DFT results

At the PBEsol level, a neutral B vacancy in BC2As (Pmm2) (under +1% of biaxial strain in the (100) plane, 32-atom cell, from the pure elements) shows an energy of formation of 1.1 eV.

At the PBE+D3(BJ) level, the (0001) face of trigonal Mg$_{2}$CaSb$_{2}$ (P$\bar{3}$m1) (film 22.4 angstroms in thickness) shows an ionization potential (IP) of 3.8 eV.

According to LDA, monoclinic NbTaTi$_{2}$Si$_{8}$ (Cm) has a DOS within ~0.4 eV of E$_{F}$ of 0.398 states/eV per atom.

At the r²SCANh level, the (010) face of monoclinic CuAuCs$_{2}$O$_{2}$ (C2/m) (film 5.8 angstroms in thickness) shows a conduction band minimum below the vacuum level of 0.6 eV.

According to PBE, the (100) face of theta-Al$_{2}$O$_{3}$ (film 17.4 angstroms in thickness) has a surface energy γ of 0.6 J/m^2. Measurements on Al2O3 (phase not stated) find a mean surface energy of 0.905 J/m² (face).

At the PBE+D3 level, a 2D sheet of monoclinic InBi$_{2}$SbTe$_{6}$ (Pm) (1 layer thick) (remark: doubtful) shows a conduction band minimum below the vacuum level of 4.8 eV.

At the r2SCAN level, Ba2FeNbO6 (P4/mmm) shows a DOS within ~0.4 eV of E$_{F}$ of 0.072 states/eV per atom, a spin polarization near E$_{F}$ of -23.39 % and a largest local spin magnetic moment μ$_{spin}$ of 3.922 Bohr magnetons.

According to PBE+D3(BJ), a sheet of alpha-TiNI (Pmmn) (1 layer) has an enthalpy of formation of -1.3 eV per atom.

At the PBEsol level, Hf$_\text{Zr}^{×}$ (site 3 of 3) in monoclinic MoZr$_{3}$Hf$_{2}$N$_{6}$ (Pm) (supercell size: 24 atoms) shows a mean outward relaxation of the nearest neighbours around the defect of -0.021 angstrom and a largest atomic shift in the host crystal of 0.022 angstrom.

At the PW91 level, the (100) face of monoclinic ZnMg$_{5}$O$_{6}$ (C2/m) (film 9.0 angstroms in thickness) shows an ionization potential (IP) of 4.2 eV.

At the PBEsol+U level, neutral antisite vanadium on the hafnium sublattice in orthorhombic VHfO$_{4}$ (Pmn2$_{1}$) (supercell size: 24 atoms) (remark: doubtful) shows a theoretical largest E$_{g}$ near the Fermi energy of 0.662 eV.

According to LDA, tetragonal SnP (remark: doubtful: it includes the strain energy of another functional's geometry) has an enthalpy of formation of -0.1 eV per atom.

According to MEAM (force field), the (110) face of tetragonal MnCoFe$_{2}$ (P4/mmm) (film 5.9 angstroms in thickness) has a surface energy γ of 2.1 J/m^2.

At the r2SCAN level, the (11-20) surface of RbO3Br (R3m) (12.3 Å film) shows a mean nearest-neighbour distance of 1.919 angstrom, a distance between the top and bottom atomic planes of the slab of 11.45 angstrom and a shortest nearest-neighbor distance of 1.653 angstrom.

According to PET-OMat-S (machine-learned potential), triclinic W$_{2}$CdZn$_{5}$N$_{8}$ (P1) has an aggregate shear-wave velocity V$_{S}$ of 2.757 km/s and an elastic-constant Debye temperature T$_{D}$ of 389.7 K.

At the PET-OMat-S (machine-learned potential) level, the (001) surface of TiB (Pnma) (9.1 Å film) shows a surface energy γ of 2.9 J/m^2.